Calculated properties

Cd5Se4S (space group P3m1), Sb on Se's site
functional: r2SCAN+rVV10, against HSE06's band edges
defect's donor level, below the conduction-band bottom: 1.30 eV
defect's acceptor level, above the valence-band top: 0.97 eV
defect's deepest level, from the nearer band edge: 0.60 eV

HgCd3S4 (space group P-43m), Tl_Cd defect
functional: r2SCAN+rVV10, against HSE06's band edges
defect's donor level, below the conduction-band bottom: 0.11 eV
defect's deepest level, from the nearer band edge: 0.11 eV

Pb2SbI (space group R-3m), Ag_i defect
functional: a hydrogen-like model (on r2SCAN+rVV10's band mass)
remark: a hydrogen-like estimate
defect's donor level, below the conduction-band bottom: 0.00 eV
defect's deepest level, from the nearer band edge: 0.00 eV

Sn3S4 (space group C2/m), K_i defect
functional: a hydrogen-like model (on r2SCAN+rVV10's band mass)
remark: a hydrogen-like estimate
defect's donor level, below the conduction-band bottom: 0.00 eV
defect's deepest level, from the nearer band edge: 0.00 eV

Sc3Ga5O12 (space group Ia-3d), Ca_Sc defect
functional: r2SCAN, against HSE06's band edges
defect's donor level, below the conduction-band bottom: 4.53 eV
defect's acceptor level, above the valence-band top: 1.00 eV
defect's deepest level, from the nearer band edge: 1.00 eV

La2Ti2O7 (space group P21), interstitial Br
functional: r2SCAN, against HSE06's band edges
defect's donor level, below the conduction-band bottom: 2.16 eV
defect's acceptor level, above the valence-band top: 2.32 eV
defect's deepest level, from the nearer band edge: 2.16 eV

Cu2HgGeTeS3 (space group Cm), Ni_Cu defect
functional: r2SCAN, against HSE06's band edges
defect's donor level, below the conduction-band bottom: 0.29 eV
defect's deepest level, from the nearer band edge: 0.29 eV
defect's classical barrier to capture: 0.47 eV
peak energy of the acceptor's emission: 0.45 eV

YWN3 (space group C2/c), Sb_W defect
functional: r2SCAN, against HSE06's band edges
defect's donor level, below the conduction-band bottom: 2.00 eV
defect's acceptor level, above the valence-band top: 1.38 eV
defect's deepest level, from the nearer band edge: 1.38 eV

MgZn2S3 (space group Cmc21), v_S defect
functional: r2SCAN, against HSE06's band edges
defect's donor level, below the conduction-band bottom: 1.95 eV
defect's acceptor level, above the valence-band top: 3.35 eV
defect's deepest level, from the nearer band edge: 1.87 eV

Ge3SiO8 (space group P3221), Fe_i defect
functional: r2SCAN, against HSE06's band edges
defect's donor level, below the conduction-band bottom: 1.67 eV
defect's acceptor level, above the valence-band top: 4.98 eV
defect's deepest level, from the nearer band edge: 1.98 eV

Li8TaNb7O24 (space group R3), Ga_Nb defect
functional: r2SCAN, against HSE06's band edges
defect's donor level, below the conduction-band bottom: 3.61 eV
defect's acceptor level, above the valence-band top: 1.43 eV
defect's deepest level, from the nearer band edge: 1.43 eV
peak of the defect's emission: 1.83 eV
defect's classical barrier to capture: 0.59 eV

beta-ZnP2 (space group P21/c), Ru on P's site
functional: r2SCAN, against HSE06's band edges
defect's donor level, below the conduction-band bottom: 0.80 eV
defect's acceptor level, above the valence-band top: 0.64 eV
defect's deepest level, from the nearer band edge: 0.64 eV

Cd2GeAs4 (space group Pnma), interstitial Si
functional: r2SCAN, against HSE06's band edges
defect's donor level, below the conduction-band bottom: 0.65 eV
defect's deepest level, from the nearer band edge: 0.01 eV

BaTi6O13 (space group P-1), Pd_Ti defect
functional: r2SCAN, against HSE06's band edges
defect's donor level, below the conduction-band bottom: 3.54 eV
defect's acceptor level, above the valence-band top: 2.69 eV
defect's deepest level, from the nearer band edge: 1.62 eV

Mg3Te2Se (space group Cc), Li_i defect
functional: a hydrogen-like model (on r2SCAN+rVV10's band mass)
remark: a hydrogen-like estimate
defect's donor level, below the conduction-band bottom: 0.06 eV
defect's deepest level, from the nearer band edge: 0.06 eV

GeSiS4 (space group I-4), Ni on Si's site
functional: r2SCAN, against HSE06's band edges
defect's donor level, below the conduction-band bottom: 3.05 eV
defect's acceptor level, above the valence-band top: 1.41 eV
defect's deepest level, from the nearer band edge: 1.41 eV

24R-SiC, B_C defect
functional: r2SCAN, against HSE06's band edges
defect's donor level, below the conduction-band bottom: 2.23 eV
defect's deepest level, from the nearer band edge: 0.94 eV
defect's acceptor level, above the valence-band top: 0.94 eV
defect's classical barrier to capture: 1.32 eV
peak energy of the acceptor's emission: 1.33 eV

cubic Zr3N4, N_i defect
functional: r2SCAN, against HSE06's band edges
defect's donor level, below the conduction-band bottom: 1.00 eV
defect's acceptor level, above the valence-band top: 0.64 eV
defect's deepest level, from the nearer band edge: 0.64 eV

Mg2TeSe (space group R3m), Cu on Mg's site
functional: r2SCAN+rVV10, against HSE06's band edges
defect's donor level, below the conduction-band bottom: 2.50 eV
defect's acceptor level, above the valence-band top: 1.12 eV
defect's deepest level, from the nearer band edge: 1.12 eV
peak of the defect's emission: 1.27 eV
defect's classical barrier to capture: 1.62 eV

MgCdSi2As4 (space group I-4), K_Cd defect
functional: r2SCAN, against HSE06's band edges
defect's donor level, below the conduction-band bottom: 1.42 eV
defect's acceptor level, above the valence-band top: 0.61 eV
defect's deepest level, from the nearer band edge: 0.61 eV
peak of the defect's emission: 0.90 eV
defect's classical barrier to capture: 0.54 eV

La3GaO6 (space group Cmc21), Cl_i defect
functional: r2SCAN, against HSE06's band edges
defect's donor level, below the conduction-band bottom: 3.59 eV
defect's acceptor level, above the valence-band top: 1.90 eV
defect's deepest level, from the nearer band edge: 1.90 eV

Mg2SnGeP4 (space group I-4), Al_Sn defect
functional: r2SCAN, against HSE06's band edges
defect's donor level, below the conduction-band bottom: 2.14 eV
defect's acceptor level, above the valence-band top: 0.13 eV
defect's deepest level, from the nearer band edge: 0.13 eV

V2O5 (space group Pnma), Rh_V defect
functional: r2SCAN+rVV10, against HSE06's band edges
defect's donor level, below the conduction-band bottom: 2.17 eV

Bi3O2S3 (space group I4/mmm), Mg_i defect
functional: r2SCAN+rVV10, against HSE06's band edges
defect's donor level, below the conduction-band bottom: 0.02 eV
defect's deepest level, from the nearer band edge: 0.26 eV